First-principles data

Task: estimate the r2SCAN+D3(BJ)-ATM result for neutral interstitial B in Hf5Ta2C7 (P-1, no. 2) (28-atom host supercell, chemical potentials taken from the elemental phases) (remark: doubtful: it includes the strain energy of another functional's geometry).
Answer: defect formation energy 3.77 eV

Q: What does MACE-MPA-0 (machine-learned potential) give for a neutral B vacancy in Pd6Ag2B (Fm-3m, no. 225) (36-atom host supercell, chemical potentials taken from the elemental phases)?
A: The defect formation energy is 1.74 eV.

Task: estimate the rMS-RPBEl result for a neutral Zr interstitial in Zr4Bi3 (I-43d, no. 220) (28-atom cell, Zr-rich growth conditions) (remark: doubtful: it includes the strain energy of another functional's geometry).
Answer: defect formation energy 2.53 eV

Task: estimate the PET-OMat-S+D3(BJ) (machine-learned potential) result for a neutral S vacancy (site 6 of 7) in ordered MoS1.75Te0.25 (Cm, no. 8) (24-atom host supercell, chemical potentials taken from the elemental phases).
Answer: defect formation energy 3.35 eV

Task: estimate the r2SCAN result for a neutral Sc antisite on the Y site (site 3 of 3) in Y3Sc2GaN6 (Cm, no. 8) (36-atom host supercell, chemical potentials taken from the elemental phases).
Answer: defect formation energy -0.30 eV

Task: estimate the HSE06 result for a neutral Co vacancy in ScFeCo2C (P4/mmm, no. 123) (30-atom host supercell, chemical potentials taken from the elemental phases) (remark: doubtful: it includes the strain energy of another functional's geometry).
Answer: defect formation energy 1.19 eV

Q: What does PBEsol give for a neutral Zr vacancy (next to 8 Rh) in Zr3RuRh2 (P4/mmm) (24-atom cell, from the pure elements) (remark: doubtful)?
A: The defect formation energy is 2.60 eV.

Q: What does optB88-vdW give for a neutral Ca vacancy in CaLaAgSe3 (P21/m) (24-atom cell, from the pure elements)?
A: The defect formation energy is 5.65 eV.